[BEEF-vdW] HfZrPb (P4/nmm, #129): atomic volume = 24.0 Å³ per atom
[SevenNet-0 (machine-learned potential)] MoPd₄ (R3̄m, #166), +1.5% biaxial strain in the (0001) plane: atomic volume = 15.7 Å³ per atom
[HSE] Pd₄AuIn (C2/m, #12), at 9 GPa: atomic volume = 15.3 Å³ per atom
[r²SCAN] CaInAlCl₆ (P312, #149): atomic volume = 29.3 Å³ per atom